Simulation summary

Ta₃Zn (Pm3̄n, #223) / PBEsol / calculated energy band gap: 0.00 eV
YZn₆Sb (P4/mmm, #123) / HSE06 / calculated energy band gap: 0.00 eV
AgZn₂InSe₄ (I4̄2m, #121) / PBEsol / calculated energy band gap: 0.40 eV
Ba₄SeTe₃ (Pmmm, #47), -2.4% biaxial strain in the (001) plane / HSE06 / calculated energy band gap: 2.23 eV
InSe (C2/m, #12), -0.75% biaxial strain in the (100) plane / DSH / calculated energy band gap: 2.16 eV [experiment: unstrained InSe (γ): band gap 1.25 eV (direct, bulk)]
Ge₃S₂SeTe₃ (R3, #146) / HSE06 / calculated energy band gap: 0.00 eV
rhombohedral BaTiO₃, -1.6% uniaxial strain along [1-100] / PBEsol / calculated energy band gap: 2.11 eV [experiment: BaTiO3 (perovskite): band gap 3.2 eV (approximate, undoped)]
BaMgO₂ (P4/nmm, #129) / evGW0@r2SCAN / calculated energy band gap: 4.58 eV